DyCuW₂O₈ (space group #2), Nb on the W site by the study of a defect in HSE06 (with r2SCAN's lattice and size correction) (remark: 4f levels left out) → defect's acceptor level by HSE06, above the valence-band top 0.68 eV, defect's deepest level by HSE06, from the nearer band edge 0.68 eV